Calculated properties

At the DFT-r2SCAN level, K3Ti2NbO8 [P-3m1] shows an electron effective mass mn* (density of states) of 2.4 mₑ, a CB effective density of states at 300 K of 9.6e+19 per cm³, an energy difference between the first and second conduction bands of 0.00 eV, a hole effective mass mp* of 2.4 mₑ, an effective hole mass for density of states calculations of 6.5 mₑ and a valence band effective density of states Nv at 300 K of 4.2e+20 per cm³.
At the DFT-r2SCAN level, SrLa2PtO6 [P21/c] shows an electron effective mass mn* (density of states) of 4.2 mₑ, a CB effective density of states at 300 K of 2.1e+20 per cm³, an energy difference between the first and second conduction bands of 0.00 eV, a hole effective mass mp* of 3.2 mₑ, an effective hole mass for density of states calculations of 4.5 mₑ and a valence band effective density of states Nv at 300 K of 2.4e+20 per cm³.
At the r2SCAN+U level, triclinic V₄O₃F₉ [P1, No. 1] shows an electron effective mass mn* (density of states) of 8.3 mₑ, a CB effective density of states at 300 K of 6e+20 per cm³, an E(next same-spin CB) − E(lowest CB) of 0.03 eV, a separation between the spin-up and spin-down conduction band minima of 0.80 eV, a hole effective mass mp* of 4.2 mₑ and an effective hole mass for density of states calculations of 7.2 mₑ.
According to DFT-r2SCAN, monoclinic Ag₂UO₂F₄ [C2/m, No. 12] has an electron effective mass mn* (density of states) of 27 mₑ, a CB effective density of states at 300 K of 3.6e+21 per cm³, an energy difference between the first and second conduction bands of 0.13 eV, a hole effective mass mp* of 7.6 mₑ, an effective hole mass for density of states calculations of 15 mₑ and a valence band effective density of states Nv at 300 K of 1.4e+21 per cm³.
According to r2SCAN+rVV10, orthorhombic C₇H₉NO₃ [P2₁2₁2₁, No. 19] has an electron effective mass mn* (density of states) of 22 mₑ, a CB effective density of states at 300 K of 2.5e+21 per cm³, an energy difference between the first and second conduction bands of 0.00 eV, a hole effective mass mp* of 16 mₑ, an effective hole mass for density of states calculations of 13 mₑ and a valence band effective density of states Nv at 300 K of 1.2e+21 per cm³.
According to DFT-r2SCAN, monoclinic TlPuVO₆ [C2, No. 5] has an electron effective mass mn* (density of states) of 9.3 mₑ, a CB effective density of states at 300 K of 7.1e+20 per cm³, an E(next same-spin CB) − E(lowest CB) of 0.45 eV, a separation between the spin-up and spin-down conduction band minima of 0.36 eV, a hole effective mass mp* of 10 mₑ and an effective hole mass for density of states calculations of 11 mₑ.
At the DFT-r2SCAN level, trigonal Li₆CaAmO₆ [P-31c, No. 163] shows an electron effective mass mn* (density of states) of 8.7 mₑ, a CB effective density of states at 300 K of 6.5e+20 per cm³, an E(next same-spin CB) − E(lowest CB) of 0.00 eV, a separation between the spin-up and spin-down conduction band minima of 1.87 eV, a hole effective mass mp* of 2.8 mₑ and an effective hole mass for density of states calculations of 2.8 mₑ.
According to DFT-r2SCAN, cubic HfNH [F-43m, No. 216] has an electron effective mass mn* (density of states) of 2.5 mₑ, a CB effective density of states at 300 K of 9.7e+19 per cm³, an energy difference between the first and second conduction bands of 1.59 eV, a hole effective mass mp* of 0.83 mₑ, an effective hole mass for density of states calculations of 4.3 mₑ and a valence band effective density of states Nv at 300 K of 2.2e+20 per cm³.
At the DFT-r2SCAN level, tetragonal RbAgMg₂F₆ [P4/mmm, No. 123] shows an electron effective mass mn* (density of states) of 0.68 mₑ, a CB effective density of states at 300 K of 1.4e+19 per cm³, an energy difference between the first and second conduction bands of 4.32 eV, a hole effective mass mp* of 4.2 mₑ, an effective hole mass for density of states calculations of 9.1 mₑ and a valence band effective density of states Nv at 300 K of 6.9e+20 per cm³.
According to r2SCAN+rVV10, monoclinic C₁₅H₁₆N₂OS [P2₁, No. 4] has an electron effective mass mn* (density of states) of 6.7 mₑ, a CB effective density of states at 300 K of 4.4e+20 per cm³, an energy difference between the first and second conduction bands of 0.00 eV, a hole effective mass mp* of 23 mₑ, an effective hole mass for density of states calculations of 18 mₑ and a valence band effective density of states Nv at 300 K of 1.8e+21 per cm³.
At the r2SCAN+U level, ZnMnIn2O6 [R3] shows an electron effective mass mn* (density of states) of 3.3 mₑ, a CB effective density of states at 300 K of 1.5e+20 per cm³, an E(next same-spin CB) − E(lowest CB) of 0.58 eV, a separation between the spin-up and spin-down conduction band minima of 0.79 eV, a hole effective mass mp* of 4.8 mₑ and an effective hole mass for density of states calculations of 10 mₑ.
At the r2SCAN+U level, layered LiFeO₂ shows an electron effective mass mn* (density of states) of 8.4 mₑ, a CB effective density of states at 300 K of 6.1e+20 per cm³, an E(next same-spin CB) − E(lowest CB) of 0.90 eV, a hole effective mass mp* of 2.8 mₑ, an effective hole mass for density of states calculations of 6.4 mₑ and a valence band effective density of states Nv at 300 K of 4.1e+20 per cm³.
At the r2SCAN+rVV10 level, double perovskite Cs₂BiCuBr₆ shows an electron effective mass mn* (density of states) of 0.75 mₑ, a CB effective density of states at 300 K of 1.6e+19 per cm³, an energy difference between the first and second conduction bands of 2.14 eV, a hole effective mass mp* of 0.48 mₑ, an effective hole mass for density of states calculations of 1.3 mₑ and a valence band effective density of states Nv at 300 K of 3.9e+19 per cm³.
According to r2SCAN+rVV10, Si2C2H3Cl5 [P-1] has an electron effective mass mn* (density of states) of 1.2 mₑ, a CB effective density of states at 300 K of 3.1e+19 per cm³, an energy difference between the first and second conduction bands of 0.25 eV, a hole effective mass mp* of 3.0 mₑ, an effective hole mass for density of states calculations of 3.4 mₑ and a valence band effective density of states Nv at 300 K of 1.6e+20 per cm³.
According to DFT-r2SCAN, hexagonal Ce₃BeCrS₇ [P6₃, No. 173] has an electron effective mass mn* (density of states) of 3.9 mₑ, a CB effective density of states at 300 K of 1.9e+20 per cm³, an E(next same-spin CB) − E(lowest CB) of 0.00 eV, a separation between the spin-up and spin-down conduction band minima of 0.11 eV, an effective hole mass for density of states calculations of 24 mₑ and a valence band effective density of states Nv at 300 K of 3e+21 per cm³.
At the r2SCAN+rVV10 level, cubic Rb₂NaSbCl₆ [Fm-3m, No. 225] shows an electron effective mass mn* (density of states) of 1.6 mₑ, a CB effective density of states at 300 K of 5.1e+19 per cm³, an energy difference between the first and second conduction bands of 0.74 eV, a hole effective mass mp* of 2.5 mₑ, an effective hole mass for density of states calculations of 8.5 mₑ and a valence band effective density of states Nv at 300 K of 6.2e+20 per cm³.
According to r2SCAN+U, monoclinic MnVO₄ [C2/m, No. 12] has an electron effective mass mn* (density of states) of 2.2 mₑ, a CB effective density of states at 300 K of 8.3e+19 per cm³, an E(next same-spin CB) − E(lowest CB) of 0.07 eV, a hole effective mass mp* of 6.7 mₑ, an effective hole mass for density of states calculations of 13 mₑ and a valence band effective density of states Nv at 300 K of 1.2e+21 per cm³.
According to r2SCAN+rVV10, trigonal Ga₂HfBr₆ [P-31m, No. 162] has an electron effective mass mn* (density of states) of 8.7 mₑ, a CB effective density of states at 300 K of 6.5e+20 per cm³, an energy difference between the first and second conduction bands of 0.00 eV, a hole effective mass mp* of 0.57 mₑ, an effective hole mass for density of states calculations of 0.69 mₑ and a valence band effective density of states Nv at 300 K of 1.4e+19 per cm³.
At the r2SCAN+rVV10 level, triclinic CsUH₂Br₈ [P-1, No. 2] shows an electron effective mass mn* (density of states) of 12 mₑ, a CB effective density of states at 300 K of 1e+21 per cm³, an E(next same-spin CB) − E(lowest CB) of 0.01 eV, an effective hole mass for density of states calculations of 22 mₑ, a valence band effective density of states Nv at 300 K of 2.6e+21 per cm³ and a ΔE to next VB (same spin) of 0.40 eV.
At the r2SCAN+rVV10 level, triclinic C₁₀H₆N₂O₄ [P-1, No. 2] shows an electron effective mass mn* (density of states) of 10 mₑ, a CB effective density of states at 300 K of 8.1e+20 per cm³, an energy difference between the first and second conduction bands of 0.01 eV, a hole effective mass mp* of 5.2 mₑ, an effective hole mass for density of states calculations of 7.5 mₑ and a valence band effective density of states Nv at 300 K of 5.2e+20 per cm³.
At the r2SCAN+U level, orthorhombic U(PO₄)(OH) [Cmce, No. 64] shows an electron effective mass mn* (density of states) of 14 mₑ, a CB effective density of states at 300 K of 1.4e+21 per cm³, an E(next same-spin CB) − E(lowest CB) of 0.00 eV, a hole effective mass mp* of 49 mₑ, an effective hole mass for density of states calculations of 22 mₑ and a valence band effective density of states Nv at 300 K of 2.7e+21 per cm³.
At the r2SCAN+U level, NaAlVCl6 [P-31c] shows an electron effective mass mn* (density of states) of 15 mₑ, a CB effective density of states at 300 K of 1.5e+21 per cm³, an E(next same-spin CB) − E(lowest CB) of 0.00 eV, a hole effective mass mp* of 23 mₑ, an effective hole mass for density of states calculations of 15 mₑ and a valence band effective density of states Nv at 300 K of 1.4e+21 per cm³.
According to DFT-r2SCAN, triclinic Ge₂O₃F₂ [P-1, No. 2] has an electron effective mass mn* (density of states) of 0.36 mₑ, a CB effective density of states at 300 K of 5.3e+18 per cm³, an energy difference between the first and second conduction bands of 3.27 eV, a hole effective mass mp* of 5.7 mₑ, an effective hole mass for density of states calculations of 11 mₑ and a valence band effective density of states Nv at 300 K of 8.6e+20 per cm³.
At the r2SCAN+U level, rhombohedral Li₃Co₄O₈ [R-3m, No. 166] shows an electron effective mass mn* (density of states) of 7.8 mₑ, a CB effective density of states at 300 K of 5.5e+20 per cm³, an E(next same-spin CB) − E(lowest CB) of 0.42 eV, a hole effective mass mp* of 4.6 mₑ, an effective hole mass for density of states calculations of 8.0 mₑ and a valence band effective density of states Nv at 300 K of 5.7e+20 per cm³.